First-principles data

According to PBEsol+D3(BJ), Cd3Zn3STe5 (space group P3m1) has a CBM effective mass of 0.10 m_0.